DFT results

formula & space group & functional & wavelength of the dip in reflectivity [nm] & reflectance at the dip [%] \\
\hline
Sc$_{6}$Rh$_{5}$Ir & Cmmm & r2SCAN meta-GGA & 420 & 27 \\